First-principles data

crystal; symmetry; method; remark; result
CaZn4Se4Te; Imm2; rVV10; -; hole mass (harmonic mean over directions) 0.625 m_e
Sn2HfS5Se; P3m1; optPBE-vdW; -; hole mass (harmonic mean over directions) 0.555 m_e
Bi2AuAgO4; C2/m; r²SCAN; -; "hole mass (harmonic mean over directions) 1.533 m_e; highest zone-centre vibration of the computed cell 652.1 cm⁻¹; energy of mixing from AuBiO2 and AgBiO2 in the C2/m structure -6.011 meV/atom"
Sn2SrBr5Cl; Cm; AM05; doubtful; hole mass (harmonic mean over directions) 1.786 m_e
Mg2RbCsCl6; Fm-3m; GGA-PBEsol; doubtful; hole mass (harmonic mean over directions) 1.240 m_e
AlNaS2; R-3m; GGA-PBEsol; -; "hole mass (harmonic mean over directions) 0.745 m_e; shear modulus (Hill average) 41.71 GPa; Young's modulus (Hill average) 102.7 GPa; elastic constant C11 141.3 GPa; elastic constant C12 41.12 GPa"
HgSr2F6; Immm; r2SCAN+D3(BJ)-ATM; doubtful; hole mass (harmonic mean over directions) 3.349 m_e
silver lanthanum molybdate; I-4; GGA-PBEsol; doubtful; hole mass (harmonic mean over directions) 5.047 m_e
Cs2La2ZnCdTe6; Amm2; GGA-PBEsol; -; "hole mass (harmonic mean over directions) 0.447 m_e; highest zone-centre vibration of the computed cell 180.6 cm⁻¹; energy of mixing from CsLaCdTe3 and CsLaZnTe3 in the Cmcm structure 0.506 meV/atom"
InAl3AsSb3; R3m; r²SCAN; -; hole mass (harmonic mean over directions) 0.189 m_e
TlNa2PSe4; I-42m; GGA-PBEsol; doubtful; hole mass (harmonic mean over directions) 1.018 m_e
Rb5HBr3F; Cm; r2SCAN+SOC; -; hole mass (harmonic mean over directions) 7.658 m_e
AsSeCl; P3m1; GLLB-SC; -; hole mass (harmonic mean over directions) 0.964 m_e
Cd2Pb3S5; R-3m; r²SCAN; -; hole mass (harmonic mean over directions) 0.576 m_e
CdZnLa2Cs2S6; Amm2; GGA-PBEsol; doubtful; hole mass (harmonic mean over directions) 0.833 m_e
AgNaLa2Ba2S6; Amm2; AM05; -; hole mass (harmonic mean over directions) 0.820 m_e